First-principles data

compound & case & method & remark & total cross section for ionization by electron impact at 70 eV [Å²] & total cross section for ionization by electron impact at 100 eV [Å²] & total cross section for ionization by electron impact at 200 eV [Å²] & total cross section for ionization by electron impact at 500 eV [Å²] & total cross section for ionization by electron impact at 1000 eV [Å²] \\
\hline
gaseous TiCpBr2 & name: dibromo(cyclopentadienyl)titanium & binary-encounter-Bethe (BEB) theory on G0W0 levels//ωB97X-D3(BJ) & not checked against measurements & 23.9 & 22.8 & 17.7 & 10.2 & 6.14 \\
gaseous WCl5(OMe2) & name: pentachloro(dimethyl ether)tungsten & binary-encounter-Bethe (BEB) theory on G0W0 levels//ωB97X-D3(BJ) & not checked against measurements & 30.6 & 29.4 & 22.9 & 13.3 & 7.99 \\
gaseous RuCp(SiH3)(CO)2 & name: dicarbonyl(cyclopentadienyl)(silyl)ruthenium & binary-encounter-Bethe (BEB) theory on G0W0 levels//ωB97X-D3(BJ) & not checked against measurements & 27.9 & 27.3 & 21.9 & 13.0 & 7.93 \\